First-principles data

* bare (1̄11) surface of monoclinic ZrO₂, surface O atom (bonded to 2 Zr, and to Si of the adsorbate; 0.2 Å above the adsorbate-free surface's top heavy atom) beside reacted Si2Cl6 (split into Cl4Si2 (on O and Zr) and 2 × Cl (on Zr)), coverage 0.75 per nm²: r2SCAN+rVV10 (remark: other products may be lower) smallest bonded O–Zr distance 2.24 Å, longest O–Zr bond 2.30 Å, surface–adsorbate O–Si bond length 1.61 Å